DFT results

Al$_2$As$_6$Ga$_3$In (Pm, No. 6)
functional: GGA-PBEsol
electron effective mass: 0.04 m₀